First-principles data

[PBEsol] iridium in Fm-3m, cubic, under uniaxial tension along [221], all other stress components relaxed (remark: the same calculation in r2SCAN missed its lab check; in r2SCAN an instability sets in before the peak): ideal tensile strength (first maximum of the true stress) = 36.7 GPa
[ωB97M-V/SMD//B3LYP-D4 with 12 explicit outer waters] [Co(C4H4O6)(H2O)3] dissolved in water, octahedral, quartet, ligand bound by 1 alcohol OH and 2 carboxyl O, protonated at alcohol O and coordinated alcohol O; ligand, in any protonation state: L-tartrate: net IAO charge on the outer-sphere waters = 0.10 e
[one-shot HSE06 on r²SCAN+rVV10 orbitals and geometries] a free-standing (111) film of 8 cation layers cut from monoclinic (P21/c) HfO2, in-plane lattice relaxed, with areas as cut, bare (remark: not checked against measurements; the k-mesh can miss a band edge): VBM depth below the mean vacuum level of the two faces = 7.97 eV, mean electron affinity of the two faces = 2.33 eV, calculated bandgap energy (counting any surface states) = 5.64 eV
[PBEsol] α-Ga2O3 in R-3c, Sn on Ga's site, charge +1: on-site force constant of Sn along the softest direction = 24.5 eV/Å², on-site force constant of Sn along the intermediate principal axis = 29.6 eV/Å², Sn self-force constant along the stiffest principal axis = 29.6 eV/Å²
[CCSD(T)//PBE0-D3(BJ)] gas-phase reaction Ta(tBu)F4 → TaF4 + tBu: BDE_298 = 259.8 kJ/mol
[ωB97M-V//ωB97X-D3(BJ)] gas-phase dissociative ionization e⁻ + AlCl3(NCMe) → AlCl3 + MeCN⁺ + 2 e⁻, NCMe: acetonitrile (remark: not checked against measurements): thermodynamic threshold energy at 0 K = 13.08 eV
[PBE0-D3(BJ)//ωB97X-D3(BJ)] the gas-phase dissociative electron attachment e⁻ + Mo(CO)2(PMe3) → Mo(CO)2⁻ + PMe3 (remark: not checked against measurements): thermodynamic threshold energy at 0 K = 1.24 eV
[RPBE + a wind-force scattering model] copper in Fm-3m, cubic, exchange of a solute Sb atom with a neighboring Cu vacancy, d = 2.53 Å, Δ(x, y, z) = (0, 0.5, 0.5) in fractional coordinates (remark: the same calculation in r2SCAN missed its lab check): electron-wind coefficient K = Z*_wind ρ for current along the jump (negative for a push along the electron flow) = -361 micro-ohm cm
[r²SCAN+rVV10] Y,Ta co-doped antipolar orthorhombic Pbca HfO2 with 6.25% Y and 6.25% Ta on the cation sites, unstressed, disorder represented by a single Hf28Y2Ta2O64 quasirandom cell: Q_Bader(Y), mean = 2.25 e, Q_Bader(Hf), mean = 2.73 e, Q_Bader(Ta), mean = 3.05 e, Q_Bader(O), mean = -1.36 e
[ωB97X-D3(BJ)] gaseous Ta(CH2Ph)Cl4⁻, doublet, anion of: (benzyl)tetrachlorotantalum: maximum Cl-Ta-Cl angle = 175 degrees
[TASK] an O vacancy with added 2 H near the interface of amorphous SiO2 on amorphous InGaZnO4 (model 2), 0.5 Å into the amorphous SiO2 from interface 2 (remark: one site in one model; the passivant doesn't stay bonded at the defect; includes a wider rearrangement of the stack; the same calculation in HSE06 missed its lab check): defect level (+4/+2) above EV of a-InGaZnO4 = 0.56 eV
[r²SCAN+rVV10] La- and Ta-codoped o-ZrO2 (Pca2₁), La at 6.25% and Ta at 6.25% of the cation sublattice, zero pressure, single Zr28La2Ta2O64 SQS realization, uniform (no nucleation or domain walls) switching through the tetragonal phase (remark: not checked against measurements; probably an upper bound): ferroelectric switching energy barrier = 31.0 meV per formula unit
[DLPNO-CCSD(T)/CBS//B3LYP-D4 plus ωB97M-V/SMD solvation] aqueous reaction H2O + [Si(OH)(BH3)(SiH3)2]⁻ → [Si(OH)2(BH3)(SiH3)]⁻ + SiH4, pure water as a continuum only, non-dissociated solutes at 1 mol/L (remark: checked against only a few measurements): ΔG_rxn at 25 °C = -95.8 kJ/mol
[HSE06] free-standing 2H-MoTe2 monolayer with Co at the Mo site (remark: the defect holds the carrier little better than the perfect sheet does; such values missed their lab check): double acceptor level (-2/-1) above Ev = 1.63 eV, double acceptor level (-2/-1) below Ec = -0.06 eV, CTL (-1/-2) w.r.t. vacuum = -3.59 eV
[r²SCAN + T-matrix and Boltzmann transport] wurtzite beryllium oxide in P63mc, hexagonal, Zn dopant on a Be site, N_defect = 1e20 cm^-3, charge state -2, free-carrier scattering omitted (remark: this method missed its lab check on dopants that give free carriers; the defect's scattering is probably a little low): average phonon-defect relaxation rate 1/τ at 3 THz, force-constant change only = 3.8 ns⁻¹, average phonon-defect relaxation rate 1/τ at 4 THz, force-constant change only = 18 ns⁻¹, average phonon-defect relaxation rate 1/τ at 6 THz, force-constant change only = 220 ns⁻¹, average phonon-defect relaxation rate 1/τ at 8 THz, force-constant change only = 190 ns⁻¹, average phonon-defect relaxation rate 1/τ at 12 THz, force-constant change only = 190 ns⁻¹, average phonon-defect relaxation rate 1/τ at 16 THz, force-constant change only = 260 ns⁻¹
[r²SCAN+rVV10//rev-vdW-DF2] the reaction Ti(NH)Br* → TiBr* + NH* on N/Ti-terminated TiN(100) (remark: this method puts whole depositions too far uphill): surface reaction energy ΔE, each adsorbate in its own cell = 2.39 eV